Computed values

Crystal & Symmetry & Case & Functional & Remark & Result \\
\hline
cubic LaCoO3 & Pm-3m & element: O, temperature: 1200, vacancies: 2 & PET-MAD corrected by r2SCAN+U, by classical dynamics & an upper limit & base-10 logarithm of the oxygen tracer diffusivity D* (or its upper bound) at 1200 K and 2% vacancies on the O sublattice, by MD using a DFT-corrected machine-learning potential -8.43 cm²/s; base-10 logarithm of the partial ionic conductivity of oxygen at 1200 K with 2% of O sites unoccupied (value or upper bound) -2.92 log₁₀ of S/cm \\
Ba2HfZrO6 & Fm-3m & element: O, temperature: 1200, vacancies: 2 & PET-MAD corrected by r2SCAN, by classical dynamics & an upper limit & base-10 logarithm of the oxygen tracer diffusivity D* (or its upper bound) at 1200 K and 2% vacancies on the O sublattice, by MD using a DFT-corrected machine-learning potential -7.62 cm²/s; base-10 logarithm of the partial ionic conductivity of oxygen at 1200 K with 2% of O sites unoccupied (value or upper bound) -2.31 log₁₀ of S/cm \\
Ba5Ni3Ti2O15 & P-3m1 & element: O, temperature: 1200, vacancies: 2 & PET-MAD corrected by r2SCAN+U, by classical dynamics & an upper limit & base-10 logarithm of the oxygen tracer diffusivity D* (or its upper bound) at 1200 K and 2% vacancies on the O sublattice, by MD using a DFT-corrected machine-learning potential -7.14 cm²/s; base-10 logarithm of the partial ionic conductivity of oxygen at 1200 K with 2% of O sites unoccupied (value or upper bound) -1.91 log₁₀ of S/cm \\
Ra₃La₄O₉ & R3, No. 146 & element: O, temperature: 1200, vacancies: 2 & PET-MAD corrected by r2SCAN, by classical dynamics & an upper limit & base-10 logarithm of the oxygen tracer diffusivity D* (or its upper bound) at 1200 K and 2% vacancies on the O sublattice, by MD using a DFT-corrected machine-learning potential -6.18 cm²/s; base-10 logarithm of the partial ionic conductivity of oxygen at 1200 K with 2% of O sites unoccupied (value or upper bound) -0.83 log₁₀ of S/cm \\
CaPbO₃ & Pnma, No. 62 & element: O, temperature: 1200, vacancies: 2 & PET-MAD corrected by r2SCAN, by classical dynamics & - & base-10 logarithm of the oxygen tracer diffusivity D* (or its upper bound) at 1200 K and 2% vacancies on the O sublattice, by MD using a DFT-corrected machine-learning potential -6.42 cm²/s; base-10 logarithm of the partial ionic conductivity of oxygen at 1200 K with 2% of O sites unoccupied (value or upper bound) -0.72 log₁₀ of S/cm; activation energy for O diffusion with 2% O vacancies from MD with a DFT-corrected potential 0.61 eV \\
La₂ThO₅ & R3̄m, No. 166 & element: O, temperature: 1200, vacancies: 2 & PET-MAD corrected by r2SCAN, by classical dynamics & - & base-10 logarithm of the oxygen tracer diffusivity D* (or its upper bound) at 1200 K and 2% vacancies on the O sublattice, by MD using a DFT-corrected machine-learning potential -7.05 cm²/s; base-10 logarithm of the partial ionic conductivity of oxygen at 1200 K with 2% of O sites unoccupied (value or upper bound) -1.58 log₁₀ of S/cm; activation energy for O diffusion with 2% O vacancies from MD with a DFT-corrected potential 0.78 eV \\
hexagonal perovskite BaNiO₃ & - & element: O, temperature: 1200, vacancies: 2 & PET-MAD corrected by r2SCAN+U, by classical dynamics & an upper limit & base-10 logarithm of the oxygen tracer diffusivity D* (or its upper bound) at 1200 K and 2% vacancies on the O sublattice, by MD using a DFT-corrected machine-learning potential -8.45 cm²/s; base-10 logarithm of the partial ionic conductivity of oxygen at 1200 K with 2% of O sites unoccupied (value or upper bound) -3.04 log₁₀ of S/cm \\
tetragonal scheelite BiVO₄ & I4₁/a, No. 88 & element: O, temperature: 1200, vacancies: 2 & PET-MAD corrected by r2SCAN, by classical dynamics & an upper limit & base-10 logarithm of the oxygen tracer diffusivity D* (or its upper bound) at 1200 K and 2% vacancies on the O sublattice, by MD using a DFT-corrected machine-learning potential -7.15 cm²/s \\